DFT results

r²SCAN + spin-orbit coupling predicts that MnNi2Rh3 (Cmmm) has a MCA constant of 0.33 MJ/m³ and a MCA energy of 0.052 meV per magnetic atom.